First-principles data

We ran PBEsol on Ir2 Rh1 S6 Te3 (space group No. 12) (remark: doubtful: the cell and its end members may not have kept one structure) and found that its energy relative to the composition-weighted average of RhTeS2 and IrTeS2 in their R-3m forms is -0.125 meV per atom.